MACE-MPA-0 (machine-learned potential) run on orthorhombic PdSe₂ (Pbca, no. 61), Pd_Se×, 24-atom supercell, Se-rich conditions (remark: doubtful: it includes the strain energy of another functional's geometry) finished: defect formation energy = 1.62 eV
optB88-vdW run on MgZnSiO₄ (Imma, no. 74), V_O× (next to 1 Mg, 2 Si and 1 Zn), 28-atom cell, chemical potentials of the pure elements (remark: doubtful: it includes the strain energy of another functional's geometry) finished: defect formation energy = 6.12 eV
MACE-MPA-0 (machine-learned potential) run on Sr₂CaTa₃O₉ (P4/mmm, no. 123), V_O× (site 1 of 4), 30-atom cell, chemical potentials of the pure elements finished: defect formation energy = 5.17 eV
PBEsol run on RhCu₅Al₆ (Pmmm, no. 47), Rh_Cu× (next to 8 Al, 5 Cu and 1 Rh), 24-atom cell, chemical potentials of the pure elements finished: defect formation energy = -1.94 eV
r2SCAN run on cubic Laves phase CaRh₂, Oᵢ×, 24-atom supercell, Ca-rich conditions finished: defect formation energy = -1.48 eV
LDA run on Hf₃TiO₈ (I-42m, no. 121), Hᵢ×, 24-atom cell, chemical potentials of the pure elements (remark: doubtful: it includes the strain energy of another functional's geometry) finished: defect formation energy = 1.62 eV
PBEsol run on TaNbCN (R3m, no. 160), V_Nb×, 28-atom cell, chemical potentials of the pure elements finished: defect formation energy = 2.37 eV
r2SCAN run on GeSi₉ (R3m, no. 160), Si_Ge×, 40-atom supercell, Ge-rich conditions finished: defect formation energy = -0.06 eV
PBE run on ScCu₂AlO₄ (P-3m1, no. 164), V_Sc×, 32-atom cell, chemical potentials of the pure elements finished: defect formation energy = 10.24 eV
WC run on anatase HfO₂, V_Hf×, 30-atom supercell, Hf-rich conditions (remark: doubtful: it includes the strain energy of another functional's geometry) finished: defect formation energy = 18.39 eV
PBE run on Ti₂SnCN₂ (P3m1, no. 156), Sn_Ti× (next to 6 N), 24-atom cell, chemical potentials of the pure elements (remark: doubtful: it includes the strain energy of another functional's geometry) finished: defect formation energy = 6.36 eV
PET-MAD-S 1.6 (machine-learned potential) run on Sc₂GaBi₃ (P-6m2, no. 187), Gaᵢ×, 24-atom cell, chemical potentials of the pure elements (remark: doubtful) finished: defect formation energy = 0.43 eV
PBE+D3(BJ) run on cubic BAs, Asᵢ×, 32-atom supercell, As-rich conditions (remark: doubtful: it includes the strain energy of another functional's geometry) finished: defect formation energy = 7.68 eV
SevenNet-0 (machine-learned potential) run on RuGe (Pm-3m, no. 221), Oᵢ×, 32-atom supercell, Ru-rich conditions finished: defect formation energy = 0.24 eV
PBEsol run on BaSrTi₂O₆ (Pm, no. 6), Oᵢ×, 30-atom cell, chemical potentials of the pure elements finished: defect formation energy = 1.50 eV
PET-OMat-S (machine-learned potential) run on IrCo₂ (Immm, no. 71), V_Co×, in-plane strain: +4.5% biaxial, plane: (010), cell size: 24 atoms, μ_Co at the Co-rich limit finished: defect formation energy = 1.54 eV